Simulation summary

Calculations on a Si dangling-bond trap with three C back-bonds near the nitridated SiO2/4H-SiC interface on the polar faces (0.7 Å into the 4H-SiC from interface 1, the Si face, (0001), of 4H-SiC against nitrided SiO2, total charge 0, reaction: Si-H + HCl → Si-Cl + H2) with RPBE + transition-state theory with a kT/h prefactor (remark: one path at one site in one model; not checked against measurements) yield a log10 of the zero-point-corrected forward rate per second (at 125 °C) of 1.7 and a log10 of the zero-point-corrected forward rate per second (at 400 °C) of 6.5.
Calculations on an O atom (neighbours Ga at 1.86 Å (which has 4 O), In at 2.09 Å (5 O), In at 2.13 Å (5 O)) in amorphous In-Ga-Zn oxide (In:Ga:Zn = 3:1:2) (defect-free, quenched sample 5, 1 eV broadening, energy scale calibrated to ZnO's measured peak) with LAK with a full core hole on r²SCAN geometries (remark: not checked against measurements; a learned potential made the glass) yield a peak cross-section of the O K-edge absorption (1st of 3 peaks) of 1.08 Mb, a peak cross-section of the O K-edge absorption (2nd of 3 peaks) of 0.73 Mb and a peak cross-section of the O K-edge absorption (3rd of 3 peaks) of 0.53 Mb.
Calculations on a Ga atom (bonded to 5 O and 1 H; to 5 O without the defect; 1.83 Å from the defect) at interstitial H (charge -1; as H on metal; nearest metals Zn at 1.6 Å, Ga at 1.8 Å, Ga at 2.4 Å, Ga at 2.8 Å and Ga at 2.9 Å) in In-Ga-Zn oxide (amorphous, 1:4:1 metal atomic ratio) with r2SCAN meta-GGA (remark: such values missed their lab check; a learned potential made the glass; usually not the lowest form at this charge; includes a lasting rearrangement of the glass) yield a quadrupole coupling C_Q of ⁷¹Ga of -11.0 MHz and a field-gradient asymmetry η of 0.52.
Calculations on the TiI2* + H* → TiI* + HI* step on the (0001) surface of Ti5Si3 with mixed Si/Ti termination with r²SCAN+rVV10//rev-vdW-DF2 (remark: this method puts whole depositions too far uphill; run without spin, with rev-vdW-DF2's change with spin added; the program warned about an electronic state) yield a reaction energy (each species adsorbed separately) of 3.12 eV.
With PBEsol ΔSCF on r²SCAN+rVV10 geometries, we obtain for a Si atom (in Cl3Si; bonded to 3 Cl, and to O of the surface) of the adsorbed product of the step Si2Cl6 → SiCl3* + SiCl3* (SiCl3 = trichlorosilyl) on Ru(0001), with a quarter layer of O in hcp hollows (2×2) (coverage 0.99 per nm²) (remark: not checked against measurements; the product may have lower forms) a core-level Si 2p3/2 binding-energy shift (relative to Si bonded to 3 Cl and Si in gaseous Si2Cl6, after adding the adsorbate-free surface's work function) of -1.55 eV.
Calculations on a rearranged form of hydroxylated tetragonal SrTiO3(001), SrO-ended, with OH that bridge two Sr and lattice OH, after replacing 6.6 OH per nm² by Br (1.21 nm² cell) with r²SCAN+rVV10 (remark: a rebuilt layer, which a real surface needn't reach; from a provisional projection) yield a mean ICOHP of the intact back bonds to O before the modification (surface Ti bonded to 1 Br of the added atoms) of -4.83 eV and a mean ICOHP of the intact back bonds to O after the modification (surface Ti bonded to 1 Br of the added atoms) of -4.94 eV.
With r²SCAN+rVV10 on r²SCAN geometries, we obtain for cleavage on the (001) plane of diplatinum silicide (Pt2Si) (space group I4/mmm) (cleaved between atomic layers 1.49 Å apart, one surface Si-terminated and the other Pt-terminated) (remark: not checked against measurements) a relaxed work of separation (both faces together, in the 1×1 cell) of 4.38 J/m², a rigid work of separation (both faces together, unrelaxed) of 4.55 J/m² and a peak traction (in rigid separation, estimated at r2SCAN's peak opening) of 28.9 GPa.
With ωB97M-V/SMD//B3LYP-D4, we obtain for the SiF3-N(SiH3)2 + H3PO4 reaction in water (Si–N bond breaking, silicon nitride cluster model) (1 further explicit water, etchant at 1 mol/L, associative path) (remark: this method missed its lab check) a Gibbs energy of the product complex relative to the separated reactants (25 °C) of -18.4 kJ/mol.